When NiSi grown by thermal ALD on Ni/Si-terminated NiSi(111) with sequential pulses of Ni(Me-AMD)2 and then SiH3Cl (doses: 10 Pa for 2 s then 100 Pa for 10 s, with 5 s purges, Me-amd: N,N'-dimethylacetamidinate) is calculated with a mean-field microkinetic model on optB88-vdW//rev-vdW-DF2 (worse than guessing on published processes) (remark: this model missed its lab check; growth from the precursor alone may be false; the precursor already loosens a ligand as it lands; the model has no sink for the precursor's carbon, so any that stays limits growth; unlimited, CVD-like growth from an endless supply of gas, off the film's composition, with solid C favoured; the precursor alone deposits more if its residues can form a compound), the net Ni growth per cycle at 400 °C is 1300 atoms/nm² and the net Si growth per cycle at 400 °C is 0.19 atoms/nm².